Calculated properties

[PBEsol] LiBiTi2O6 [R3, #146]: lattice constant a = 5.364 Å, lattice constant c = 13.60 Å, density = 5.993 g/cm³, mean distance to the nearest neighbour = 1.940 Å, shortest distance from O to its first shell of neighbours = 1.857 Å, longest distance from O to its first shell of neighbours = 2.380 Å
[LDA] dhcp copper, +1% [11-20] uniaxial strain: lattice constant a = 2.485 Å, lattice constant c = 8.109 Å, density = 9.660 g/cm³, mean distance to the nearest neighbour = 2.484 Å, shortest distance from Cu to its first shell of neighbours = 2.484 Å, longest distance from Cu to its first shell of neighbours = 2.514 Å [measured: unstrained Cu (ccp, Fm-3m): density 8.94 g/cm³ (293 K)]
[PBEsol] Tl2BiSbSe4 [C2/m, #12], (010) biaxial strain, ε = +2%: lattice constant a = 15.24 Å, lattice constant b = 4.141 Å, lattice constant c = 7.416 Å, density = 7.588 g/cm³, mean distance to the nearest neighbour = 2.983 Å, shortest distance from Se to its first shell of neighbours = 2.892 Å
[PBE+U] Li2Zr2MnF14 [C2/m, #12]: lattice constant a = 8.765 Å, lattice constant b = 6.887 Å, lattice constant c = 8.707 Å, β of the conventional cell = 91.60 °